Calculations on ordered AlP0.5As0.5 in R3m with PBE0@PBE yield a calculated minimum direct band gap of 3.649 eV.